We ran PBEsol on InGaSbAs in Cc and found that its ΔE<sub>f</sub> is -0.16 eV per atom.
When K2SiH6 in P-3m1 is calculated with r²SCAN+D3(BJ), the ΔE<sub>f</sub> is -0.27 eV per atom.